Calculations on the reaction SiHBr3* → SiHBr2* + Br* on Si-terminated ZrSi2(021) (axes c < a < b) with RPBE//rev-vdW-DF2 (remark: not checked against measurements) yield a reaction energy (each species adsorbed separately) of -1.39 eV. With hybrid DFT (HSE06), we obtain for a Li_C center in C (Fd3̄m) (charge -2, spin 1/2, about C3v symmetry, nucleus: C with 3 C at 1.49 Å and 1 Li at 1.86 Å, with the most spin) an isotropic ¹³C hyperfine coupling a of 172 MHz, an axial ¹³C hyperfine coupling b (A∥ = a + 2b) of 55.1 MHz, a net spin on the atom (in its Voronoi cell) of 0.466 electrons, a net s spin on the atom (in its PAW sphere) of 0.033 electrons and a net p spin on the atom (in its PAW sphere) of 0.299 electrons. Calculations on an H atom (of a hydroxyl; nearest O at 0.971 and 2.10 Å; its O has Zn at 2.03 Å (which has 5 O), Zn at 2.05 Å (4 O), Zn at 2.18 Å (6 O)) at interstitial H (charge -1; as a hydroxyl; nearest metals Zn at 2.4 Å, Zn at 2.5 Å, Zn at 2.5 Å, Zn at 2.6 Å and In at 3.0 Å) in amorphous In-Zn oxide (In:Zn = 2:1) with LAK on r2SCAN geometries (remark: such values missed their lab check, which had only other elements; a learned potential made the glass; it may ionize in a larger cell; metals trap two of the electrons, and in HSE06 such forms are almost never as stable as charge +1) yield a quadrupole coupling C_Q of ²H of 0.278 MHz and a field-gradient asymmetry η of 0.06. Calculations on the removal of one surface atom as AuF3(g) on F-adsorbed Au(111) (θ = 10.3 F/nm², initially adsorbate-free surface) (surface unit cell of 0.87 nm²) with r2SCAN+rVV10 (remark: not checked against measurements; a rebuilt layer, which a real surface needn't reach; an upper bound) yield a removal energy (at the easiest site found, with any ligands taken from the surface) of 3.40 eV. With rev-vdW-DF2, we obtain for Al(N(CH₃)₂)(C₂H₅)₂ adsorbed on the Al-terminated (110) surface of D0₂₃ ZrAl₃ (remark: some starts fell apart, so it may be short-lived) a Al-N bond length within the adsorbate of 2.02 Å and a C-N bond length within the adsorbate of 1.48 Å. Calculations on an ordered monolayer of the sulfonic acid C8H18O3S (R-SO3H → RSO3* + ½ H2, R = octyl) on bare Ir(111) substrate with BEEF-vdW on rev-vdW-DF2 geometries (remark: not checked against measurements; a thicker slab probably binds a little more strongly; a small difference, which magnifies errors) yield a reaction energy per added molecule (on going from 3.93 to 4.49 per nm², negative if favourable) of -0.7 eV and a reaction energy per added molecule (on going from 4.49 to 5.24 per nm², negative if favourable) of 1.4 eV. With DFT (PBEsol), we obtain for Bi–K co-substituted BaZrO₃ perovskite, 1 Bi + 1 K on Ba sites in a 8-f.u. cell (unstressed, most stable arrangement identified, Pm space group) (remark: not checked against measurements) a lowest zone-center optical phonon (40-atom cell, no LO-TO splitting) of 50 cm-1 and a highest zone-center optical phonon (40-atom cell, no LO-TO splitting) of 790 cm-1. Calculations on the aqueous conversion of [TeOCl(OH)2(H2O)]⁻ (distorted square pyramidal, singlet) to [TeOCl(OH)2]⁻ (seesaw, singlet) (balanced by liquid water) with LC-ωPBE-D3(BJ)/SMD//B3LYP-D4 with no outer waters (remark: not checked against measurements) yield a standard Gibbs energy change at 25 °C of -17.9 kJ/mol. Calculations on a Hf atom (bonded to 7 O at 2.05 to 2.40 Å and 1 F at 2.69 Å; bonded to the added F; 3.2 Å into the monoclinic HfO2(010) from the electrode's outer plane) at interstitial F (0.6 Å outside the electrode's outer plane) in a stack of TiN(001)/m-HfO₂(010)/TiN(001) (+7.5 O/nm²) with r2SCAN ΔSCF (remark: atoms' shifts narrowly missed their lab check; one small model of the interface; includes a wider rearrangement of the stack; atoms move off their sites; the frozen core made Hf's shifts 21% too large in test molecules) yield a core-level Hf 4f binding-energy shift (relative to the same atom without the defect) of 0.25 eV. With HSE06 ΔSCF on r2SCAN geometries, we obtain for an In atom (neighbours O at 2.09, 2.11, 2.16 and 2.25 Å; H at 1.77 Å; nearest metal In at 3.21 Å; 1.77 Å from the defect) at interstitial H (charge -1; as H on metal; nearest metals In at 1.8 Å, Zn at 2.0 Å, In at 2.6 Å, Ga at 3.0 Å and Ga at 3.2 Å) in amorphous indium gallium zinc oxide with an atomic ratio of In:Ga:Zn = 4:1:1 (remark: not checked against measurements; a learned potential made the glass; usually not the lowest form at this charge; without the cell's charged background, about 0.2 eV higher per unit of positive charge) a core-level In 3d binding-energy shift (relative to its element's mean in the defect-free film) of 0.21 eV. With DD-RSH-CAM, we obtain for Ir on W's site in WO3 (P21/c) (remark: a further charge may be stable) a highest stable charge of 2 e and a lowest stable charge of -3 e. With one-shot HSE06 on r2SCAN+rVV10 orbitals and geometries, we obtain for a free-standing (1̄11) slab of monoclinic (P21/c) Hf₀.₅Zr₀.₅O₂ with 5 cation layers (Hf and Zr on alternate atomic planes, top and bottom surfaces each with 4 O exchanged for 4 NH per 44 Å² cell) (remark: not checked against measurements; sensitive to the arrangement of H; the k-mesh can miss a band edge) an electron affinity (from the bulk band edge, mean of both faces) of 0.26 eV. With rev-vdW-DF2, we obtain for CH₃OH* → CH₃O* + H* on Mo(321) precovered with 3.0 (CH₃)₃CN/nm² (1.67 nm² surface supercell) (remark: not checked against measurements; the layer has a lower arrangement that the search missed; the search may have missed a lower arrangement of the layer) a reaction energy (each species adsorbed separately) of -1.79 eV. With PBE0-D3(BJ)//ωB97X-D3(BJ), we obtain for the gas-phase proton-transfer reaction Si(CH₃)₄ + CH₃CH₂OH → Si(CH₃)₃(OCH₂CH₃) + CH₄ a reaction enthalpy at 298 K of -102.3 kJ/mol. Calculations on a C atom (bonded to O and Mo, and to O of the surface) of intact adsorbed Mo(CO)6 on hydroxylated wurtzite ZnO(0001) (5.6 bridging OH/nm²) (θ = 0.92 nm⁻²) with PBEsol ΔSCF on r2SCAN+rVV10 geometries (remark: its lab check passed, but had no case like this; the slab has an unscreened polarization field; the slab's own field lowers the top's lines by roughly 0.2 eV against the substrate's; a bond of the surface opens; less sure, as electrons probably drifted into a level that the hole pulls down) yield a core-level C 1s binding energy (from the vacuum level of the adsorbate-free surface, calibrated to one measured line) of 289.78 eV. Calculations on the aqueous cleavage of the Si-O bond of SiF3-OSiH3 (a cluster model of SiO2) by H2O2 (keeping its O-O bond) (3 further explicit waters, etchant at 1 mol/L, associative path) with B3LYP-D4/C-PCM (remark: this method missed its lab check) yield a Gibbs energy rise at 25 °C (between the two points that set ωB97M-V's barrier) of 67.7 kJ/mol.